Simulation summary

formula  space group  case  method  result
orthorhombic CaFe6Ga6  Immm, #71  -  r2SCAN  bulk modulus 111 GPa
TbZn  Pm-3m  (211) surface  PBEsol  surface energy 1.27 J/m2
hexagonal CoMo3Zr2  P63/mmc, #194  -  r2SCAN  formation energy -0.10 eV/atom
tetragonal La2Se4Sr  I-42d, #122  (211) surface plane  r2SCAN  surface energy 0.66 J/m2